Computed values

Sc4SiTe3 (I4/mmm, tetragonal); r²SCAN; a 5.770 Å; unit-cell edge length c 11.73 Å
CaYAgCu (F-43m); r²SCAN; a 7.125 Å